DFT results

Compound, System, Theory, Remark, Quadrupole coupling C_Q of ⁶⁷Zn [MHz]
"a-InGaZnO4 (low density, 5.53 g/cc)", "Zn atom (bonded to 4 O at 1.88 to 2.13 Å), non-defective cell, melt-quench realization 2", LAK on r2SCAN geometries, such values missed their lab check; a learned potential made the glass, 30.1